plasma-free ALD of Ru metal on Ru(10$\bar{1}$1) with the ethyl complex CpRu(CO)2(C2H5) and HCOOH, doses: 10 Pa for 2 s then 100 Pa for 10 s, with 5 s purges by a mean-field microkinetic model on rev-vdW-DF2 (worse than guessing on published processes) (remark: this model missed its lab check; the model has no sink for the precursor's carbon, so any that stays limits growth; no growth of Ru, with solid C favoured; that may be false, as this functional puts deposition too far uphill) -> net areal density of Ru atoms added per cycle at 100 °C 0.00 atoms/nm², net areal density of Ru atoms added per cycle at 200 °C 0.00 atoms/nm², net areal density of Ru atoms added per cycle at 300 °C 0.12 atoms/nm²